Simulation summary

When a N_Ge-Vac_Ge pair in germanium (at the measured lattice, charge -3, atom: Ge with 1 N at 1.95 Å and 3 Ge at 2.47 to 2.53 Å, 2.0 Å from the defect) is calculated with r²SCAN ΔSCF (remark: such values missed their lab check; one k-point can split like atoms by about 0.3 eV; less sure, as charge may have moved towards the hole), the Ge 2p core-electron binding energy shift (ΔCEBE) relative to the pristine lattice is 0.00 eV and the screening contribution to the Ge 2p binding-energy shift with respect to the pristine crystal is 0.12 eV.